Calculated properties

| Formula | Space group | Method | Result | experiment |
|---|---|---|---|---|
| stannite Cu₂CdSiTe₄(103) surface | - | DFT (r2SCAN) | surface energy 0.41 J/m^2 | - |
| AlSbO₄ | Cmmm | derived from the RPA on formation and cohesion (on r2SCAN's orbitals) | formation energy per oxygen atom in the random phase approximation -3.54 eV | - |
| Cs2Li3Br5 | C2/m | hybrid DFT (HSE06) | calculated Eg 5.70 eV | - |
| C15 ZrMo2 | Fd-3m | DFT (r2SCAN) | volumetric mass density 8.58 g cm⁻³; ΔE vs. competing phases -106 meV/atom; cohesion energy 5.78 eV per atom; Fermi-level density of states 0.50 per eV per atom | density 8605 kg/m³ (C15 Laves, polycrystal, theoretical density from lattice constant, XRD) |
| CaAs₂P(101̄) surface | P1̄ | r2SCAN+rVV10 | workfunction 4.71 eV | - |
| AgIn₃P₂Se₂ | P4̄m2 | r2SCAN+rVV10 | shear modulus μ 20 GPa; Young modulus 54 GPa | - |
| Ba₂CoH₆ | Fm3̄m | DFT (r2SCAN) | volumetric mass density 4.66 g cm⁻³; ΔE vs. competing phases -27 meV/atom; cohesion energy 3.09 eV per atom; Fermi-level density of states 0.14 per eV per atom | - |
| LiSrAs | Pnma | DFT (r2SCAN) | heat of formation -1.21 eV per atom | - |